First-principles data

Compound, Symmetry, Case, Functional, Remark, Largest spin moment on one atom [μB]
cubic titanium manganese rhodium germanide TiMnRhGe(110), F-43m, 8.4 Å film, hybrid DFT (HSE06), doubtful, 3.885
trigonal CrHfCN, P3m1, -, hybrid DFT (HSE06), -, 2.925